Relaxed structures from a DFT study of N on O's site near the interface of SiO2 on the polar faces of Al0.25Ga0.75N

They can include metastable forms and reference structures, such as a clean host or a free molecule. Learned potentials proposed many of the starting structures, and made any amorphous part.

A periodic cell (Al40Ga118H12N151O145Si66, charge +1), relaxed in HSE06:
532
Lattice="11.0371 11.4701 0 -11.9201 11.4701 0 0.8757 -0.6175 24.9292" pbc="T T T"
N -2.981 7.179 0.492
N -9.176 8.834 0.461
N 2.305 8.835 0.459
N -3.425 18.645 0.504
N -6.852 11.061 0.6
N 4.626 11.061 0.598
N -2.072 4.156 0.695
N 3.297 5.713 0.735
N 0.165 6.443 0.721
N -6.054 7.933 0.697
N 5.424 7.931 0.703
N -2.517 15.625 0.699
N 2.856 17.186 0.73
N -0.278 17.913 0.72
N -5.68 16.36 0.761
N 5.801 16.362 0.753
N -1.104 1.132 0.943
N 1.037 3.39 0.866
N -0.72 9.563 0.854
N -3.693 10.322 0.859
N 7.786 10.32 0.862
N -10.037 11.878 0.886
N 1.446 11.885 0.879
N -1.546 12.603 0.944
N -4.696 13.374 0.886
N 6.786 13.374 0.879
N 0.596 14.862 0.861
N -1.163 21.03 0.86
N -7.786 14.162 0.969
N 3.697 14.163 0.958
Ga -1.181 7.712 1.238
Ga -7.382 9.298 1.223
Ga 4.096 9.3 1.225
Ga -1.625 19.179 1.243
Ga -0.321 4.697 1.349
Ga -3.447 5.408 1.252
Ga 1.925 7.031 1.277
Ga -4.256 8.511 1.31
Ga 7.221 8.511 1.317
Al -10.424 10.06 1.294
Al 1.057 10.064 1.283
Ga -8.173 12.314 1.322
Ga 3.31 12.317 1.318
Ga -0.764 16.166 1.346
Ga -3.891 16.875 1.261
Ga 1.482 18.5 1.277
Ga -2.463 2.393 1.414
Ga 2.79 3.971 1.439
Al 5.021 6.172 1.388
Al -1.989 10.854 1.443
Al 9.49 10.854 1.445
Ga -5.127 11.553 1.359
Ga 6.354 11.554 1.358
Ga -2.907 13.862 1.417
Ga 2.351 15.441 1.429
Al 4.581 17.643 1.381
Al 0.595 1.652 1.47
Al 0.155 13.124 1.464
Ga -6.012 14.64 1.515
Ga 5.471 14.64 1.506
N -3.439 5.452 3.244
N -1.201 7.721 3.218
N -7.37 9.227 3.228
N 4.111 9.228 3.227
N 1.107 9.981 3.202
N -1.644 19.188 3.223
N 0.664 21.451 3.212
N 0.631 1.644 3.334
N -0.306 4.692 3.295
N 5.009 6.218 3.289
N 1.976 7.013 3.265
N -4.316 8.485 3.261
N 7.163 8.483 3.266
N -2.031 10.795 3.318
N 9.448 10.794 3.318
N -5.145 11.558 3.311
N 6.338 11.559 3.308
N -8.191 12.324 3.297
N 3.294 12.326 3.289
N 0.191 13.116 3.329
N -0.749 16.162 3.291
N -3.884 16.92 3.251
N 4.569 17.691 3.283
N 1.533 18.483 3.265
N 2.81 3.997 3.373
N -2.945 13.877 3.362
N 8.537 13.877 3.358
N -6.011 14.676 3.427
N 5.473 14.677 3.418
N 2.373 15.469 3.363
Ga -2.084 4.212 3.927
Al 3.264 5.749 3.915
Ga 0.168 6.483 3.877
Ga -2.961 7.223 3.893
Al -6.052 7.989 3.865
Al 5.426 7.989 3.868
Al 2.389 8.759 3.884
Ga -0.69 9.501 3.859
Ga -3.816 10.274 3.912
Ga 7.663 10.274 3.916
Ga -6.905 11.019 3.919
Ga 4.58 11.02 3.919
Ga -9.966 11.797 3.881
Ga 1.518 11.796 3.866
Ga -1.591 12.595 3.926
Ga 9.885 12.594 3.93
Ga 3.686 14.127 3.945
Ga 0.595 14.913 3.94
Ga -2.525 15.684 3.926
Al -5.598 16.447 3.928
Al 5.884 16.448 3.919
Al 2.825 17.22 3.908
Ga -0.275 17.951 3.879
Ga -3.406 18.691 3.899
Al 1.946 20.227 3.887
Ga -1.136 20.969 3.863
Ga 1.032 3.438 3.952
Ga -4.71 13.343 3.969
Ga 6.773 13.343 3.968
Ga -7.799 14.123 3.954
N 3.236 5.754 5.82
N -2.951 7.25 5.849
N -6.059 8.029 5.781
N 5.419 8.025 5.781
N 2.409 8.738 5.813
N -0.698 9.515 5.81
N -9.976 11.81 5.832
N 1.512 11.806 5.81
N -5.59 16.443 5.827
N 5.891 16.446 5.816
N 2.798 17.227 5.813
N 1.967 20.207 5.818
N -1.143 20.98 5.811
N 0.998 3.445 5.884
N -2.033 4.217 5.875
N 0.189 6.454 5.854
N -3.853 10.311 5.874
N 7.628 10.306 5.875
N -6.88 11.007 5.889
N 4.606 11.006 5.885
N -1.593 12.588 5.867
N 9.882 12.581 5.867
N -4.731 13.309 5.908
N 6.756 13.309 5.905
N -7.807 14.115 5.898
N 3.679 14.121 5.886
N 0.562 14.924 5.87
N -2.474 15.688 5.874
N -0.254 17.918 5.858
N -3.396 18.712 5.855
Al 1.931 6.984 6.421
Al -7.332 9.255 6.447
Al 4.148 9.254 6.447
Ga 1.064 10.034 6.445
Ga -2.043 10.781 6.432
Ga 9.435 10.779 6.443
Ga 0.202 13.098 6.433
Ga -2.94 13.875 6.436
Ga 2.347 15.43 6.449
Al 1.489 18.448 6.417
Ga 0.614 21.5 6.447
Ga 0.619 1.622 6.469
Ga 2.782 3.958 6.458
Al -0.292 4.699 6.452
Ga -3.393 5.467 6.513
Ga 5.013 6.25 6.5
Ga -1.171 7.746 6.453
Ga -4.299 8.508 6.489
Ga 7.177 8.506 6.493
Al -5.157 11.555 6.471
Al 6.331 11.556 6.479
Ga -8.218 12.306 6.486
Ga 3.269 12.31 6.469
Ga 8.546 13.868 6.452
Ga -6.027 14.659 6.484
Ga 5.463 14.658 6.48
Al -0.734 16.162 6.457
Ga -3.835 16.931 6.523
Ga 4.576 17.717 6.491
Ga -1.616 19.212 6.455
N -0.291 4.672 8.338
N 1.932 6.963 8.328
N 1.491 18.423 8.322
N 0.655 1.576 8.414
N 2.814 3.916 8.397
N -1.201 7.78 8.404
N -7.295 9.236 8.371
N 4.183 9.229 8.363
N 1.072 10.099 8.414
N -2.04 10.781 8.377
N 9.444 10.763 8.381
N -5.167 11.576 8.375
N 6.329 11.576 8.376
N 3.248 12.354 8.426
N 0.254 13.057 8.368
N -2.954 13.859 8.358
N 8.544 13.856 8.372
N -6.061 14.696 8.446
N 5.435 14.701 8.436
N 2.379 15.389 8.388
N -0.739 16.119 8.353
N -1.643 19.235 8.403
N 0.622 21.558 8.412
N -3.436 5.452 8.469
N -6.41 6.247 8.487
N 5.063 6.244 8.497
N -4.341 8.49 8.461
N 7.136 8.476 8.46
N -8.238 12.342 8.459
N -3.876 16.901 8.486
Ga 0.118 6.469 8.933
Ga 2.386 8.764 8.908
Ga -1.565 12.606 8.865
Al -7.807 14.143 8.947
Al 3.689 14.146 8.928
Ga -0.327 17.926 8.922
Ga 1.937 20.227 8.892
Ga 1.032 3.39 9.03
Ga -2.059 4.167 9.009
Ga 3.278 5.685 9.026
Ga -3.824 10.292 8.978
Ga 7.664 10.278 8.993
Ga -6.904 11.032 9.034
Ga 4.573 11.038 9.015
Al -9.97 11.828 9.037
Al 1.534 11.843 9.026
Ga 9.871 12.568 8.963
Ga -4.724 13.375 8.983
Ga 6.775 13.378 9.011
Ga 0.61 14.851 9.036
Ga -2.504 15.617 9.037
Ga 2.847 17.151 9.017
Ga -2.961 7.246 9.098
Al -6.053 8.003 9.136
Al 5.425 8.006 9.147
Ga -0.698 9.547 9.057
Al -5.602 16.421 9.13
Al 5.887 16.422 9.126
Ga -3.405 18.707 9.098
Ga -1.143 21 9.07
N -1.52 12.677 10.742
N 2.354 8.694 10.848
N -7.837 14.178 10.794
N 3.66 14.196 10.765
N -0.292 17.94 10.846
N 1.916 20.148 10.82
N -2.043 4.11 10.921
N 0.145 6.507 10.86
N -3.798 10.327 10.913
N 7.701 10.281 10.91
N 9.862 12.579 10.866
N -4.689 13.366 10.948
N 0.991 3.309 10.977
N 3.198 5.722 11.012
N -2.954 7.267 11.049
N 4.544 11.017 11.004
N -9.931 11.836 10.987
N 1.574 11.859 10.989
N 6.822 13.382 10.962
N 0.576 14.763 10.999
N -2.496 15.505 10.984
N 2.771 17.194 11.002
N -3.388 18.695 11.038
N -6.134 8.077 11.127
N 5.341 8.073 11.141
N -0.677 9.627 11.059
N -6.908 11.009 11.108
N -5.613 16.391 11.094
N 5.881 16.403 11.091
Al 1.432 18.412 11.133
N -1.096 21.033 11.072
Al 1.871 6.958 11.164
Ga -2.046 10.973 11.412
Al 0.548 1.534 11.542
Ga -0.282 4.681 11.511
Ga 1.167 10.056 11.543
Ga 9.435 10.825 11.533
Ga -5.098 11.595 11.55
Ga 6.364 11.577 11.504
Ga -8.142 12.445 11.467
Ga 3.387 12.469 11.484
Al 0.139 12.98 11.546
Al -2.909 13.713 11.452
Al 8.588 13.838 11.537
Ga -0.708 16.125 11.505
Ga 2.737 3.896 11.647
Ga -4.271 8.565 11.646
Al -7.553 9.293 11.642
Ga -10.312 10.026 11.57
Ga 5.392 14.549 11.564
Ga -6.108 14.553 11.565
Ga 2.332 15.363 11.64
Ga -3.769 16.862 11.649
Ga -3.313 5.413 11.654
Ga -1.153 7.775 11.723
Ga 7.219 8.536 11.677
Al 3.942 9.336 11.653
Ga -1.593 19.192 11.731
Ga 4.965 6.217 11.799
Ga 4.539 17.681 11.786
N -2.855 12.367 12.934
O -6.741 13.402 13.04
O 4.628 13.46 13.023
O -8.895 9.674 13.079
O 2.711 9.73 13.108
O -0.279 12.17 13.111
O 0.246 0.941 13.157
H 2.82 3.779 13.167
O -0.083 5.146 13.246
H -0.964 7.89 13.247
O 8.889 13.606 13.226
H 2.394 15.268 13.165
O -0.538 16.642 13.23
O 6.505 11.41 13.275
H -1.396 19.296 13.255
O -2.77 5.272 13.366
O 7.529 8.924 13.442
O -4.156 9.054 13.421
O -4.131 11.781 13.367
O -3.245 16.751 13.368
O 4.974 6.031 13.625
O 4.549 17.55 13.615
O 9.09 11.041 13.702
Si 9.866 12.549 13.932
Si 7.504 10.418 14.021
Si -1.547 12.045 14.11
Si -1.846 16.682 14.149
Si -1.382 5.23 14.177
Si -3.808 10.32 14.298
O 3.284 7.69 14.639
O -2.218 10.603 14.567
Si 4.759 13.745 14.633
Si -6.708 13.784 14.634
Si -8.551 9.302 14.669
Si 3.032 9.272 14.683
O -5.539 14.927 14.748
O 2.915 19.234 14.676
O -7.262 10.253 14.839
O 5.941 14.877 14.766
O 4.42 10.029 14.924
Si 4.141 6.349 14.967
O -1.819 15.284 14.973
Si 3.726 17.853 14.964
O -8.191 14.202 15.106
O 3.291 14.212 15.134
O -1.308 3.989 15.203
O 2.992 5.228 15.245
O -1.372 6.535 15.17
O 2.566 16.736 15.218
O -1.781 17.902 15.231
O -1.211 12.865 15.44
O -0.84 1.447 15.467
O 6.939 10.498 15.545
O 5.148 12.484 15.549
O -4.772 10.451 15.563
O -6.278 12.55 15.575
O 0.703 14.747 15.579
O 1.16 3.222 15.679
Si 2.685 3.748 15.818
O -9.661 9.522 15.811
O 1.916 9.549 15.82
Si 2.24 15.252 15.781
O -3.719 5.569 15.884
Si 5.391 10.922 15.854
Si -6.273 10.976 15.882
Si -0.847 14.397 15.889
O -4.16 17.055 15.897
Si -0.407 2.937 15.995
Si 6.683 15.527 16.062
Si -4.807 15.556 16.059
O -6.406 6.569 16.331
Si -2.527 6.645 16.275
O 5.048 6.558 16.335
Si -2.957 18.109 16.304
O 8.659 8.236 16.498
O -2.835 8.254 16.465
O -0.514 9.62 16.643
O -3.791 14.47 16.682
O 7.699 14.464 16.725
O -1.028 21.132 16.676
O -5.994 15.725 17.145
O 5.488 15.721 17.141
Si 1.006 9.375 17.167
Si 0.495 20.857 17.182
Si -1.98 9.372 17.299
O -6.781 10.595 17.346
O 2.982 3.768 17.384
Si 9.445 9.375 17.363
O 4.928 10.574 17.352
O -1.31 14.559 17.442
O 2.462 15.278 17.357
O -2.857 10.72 17.539
O -0.855 3.037 17.559
O 8.567 10.709 17.644
Si 5.581 5.747 17.671
O -2.024 6.182 17.738
Si 5.147 17.213 17.663
O -2.458 17.638 17.765
O 1.111 7.922 17.917
O 0.611 19.404 17.932
Si -2.844 14.425 18.005
Si -2.408 2.946 18.062
O -10.051 10.534 18.235
O 1.453 10.527 18.233
O 6.914 6.246 18.502
O -4.567 6.255 18.494
Si 3.117 4.591 18.747
O 4.377 5.614 18.726
Si 2.661 16.07 18.73
O 3.928 17.083 18.702
O -1.624 8.896 18.808
O -3.015 13.03 18.774
Si -3.053 5.761 18.918
Si -6.583 11.012 18.906
Si 4.929 11.008 18.909
Si -3.45 11.486 18.863
O 8.435 13.04 18.86
Si -3.496 17.215 18.933
O -2.083 20.356 18.858
O -2.892 4.151 19.046
O 1.814 5.521 18.97
O -5.03 11.37 19.016
Si 8.015 11.497 18.973
O -3.331 15.598 19.023
O 1.37 17.008 18.987
O 4.033 12.35 19.098
O 6.447 11.401 19.21
O -7.423 12.372 19.166
Si 1.389 7.05 19.282
Si 0.93 18.532 19.291
O 3.368 3.421 19.816
O -7.021 9.726 19.805
O 4.43 9.726 19.787
Si -10.243 11.082 19.765
Si 1.235 11.073 19.759
O 2.929 14.876 19.769
O 2.09 1.16 19.977
O 2.622 7.775 20.027
O 1.658 12.616 19.982
O 2.166 19.276 20.014
Si -1.55 9.829 20.138
O -0.308 10.851 20.142
Si -8.356 13.321 20.11
Si 3.136 13.307 20.068
Si 9.936 9.82 20.19
O -2.846 10.776 20.186
O 11.187 10.829 20.18
O -2.572 6.472 20.277
O 0.095 6.901 20.266
O 8.659 10.784 20.277
O -3.016 17.91 20.301
O -0.351 18.359 20.287
Si -8.209 9.096 20.724
Si 3.262 9.086 20.72
O 2.112 10.218 20.807
O -9.332 10.253 20.805
Si -1.303 7.124 21.045
Si -1.748 18.575 21.066
O -1.476 8.718 21.287
O -1.91 20.166 21.325
O -7.612 13.369 21.538
O 3.906 13.36 21.482
O -6.117 11.238 22.094
O 5.35 11.22 22.103
O -7.84 8.657 22.246
O 3.643 8.657 22.244
O -1.386 6.474 22.556
Si -6.681 12.638 22.612
Si 4.804 12.637 22.592
O -1.828 17.925 22.577
O 5.365 4.214 23.234
O -5.334 8.644 23.178
O 6.15 8.638 23.181
O 4.923 15.682 23.233
O -0.001 4.297 23.297
O 1.568 7.313 23.264
O -0.439 15.754 23.303
O 1.126 18.778 23.263
O -1.257 1.924 23.392
O -2.692 4.106 23.398
O 2.766 4.702 23.361
O -4.077 6.263 23.406
O 7.4 6.257 23.416
O -5.494 13.422 23.392
O -1.709 13.391 23.397
O 5.993 13.421 23.369
O -3.136 15.572 23.403
O 2.325 16.174 23.357
O 1.558 0.87 23.526
Ga -5.452 10.383 23.531
Ga 6.026 10.377 23.535
O 1.11 12.342 23.523
O 4.678 6.62 23.566
O -2.746 8.335 23.58
O 8.735 8.328 23.592
Si 2.714 8.377 23.563
O -1.136 10.347 23.644
O 10.342 10.347 23.646
O -3.708 10.91 23.591
O 7.77 10.905 23.593
O 4.238 18.091 23.56
Si 2.268 19.844 23.566
Ga 1.206 5.573 23.694
Si -2.521 6.75 23.68
O -9.46 9.857 23.694
O 2.029 9.863 23.693
O 3.686 12.139 23.734
Ga -4.899 15.195 23.739
Ga 6.582 15.192 23.728
Ga 0.762 17.038 23.694
Si -2.965 18.213 23.695
Si -1.261 3.467 23.807
O -7.781 12.106 23.757
Si -1.706 14.933 23.812
Ga -0.19 0.591 23.891
Si 4.214 5.082 23.862
Si -5.324 7.242 23.851
Si 6.153 7.238 23.857
Ga -0.635 12.061 23.892
Si 3.773 16.554 23.858
Si -2.609 9.857 24.019
Si 8.87 9.854 24.022
Si 2.286 11.416 24.049
Si -9.195 11.406 24.058
H 1.942 2.753 24.772
H 0.1 9.045 24.765
H -3.858 12.728 24.792
H 7.627 12.725 24.785
H 1.498 14.225 24.766
H -0.34 20.511 24.77
H -6.809 13.582 24.886
H 4.668 13.58 24.875
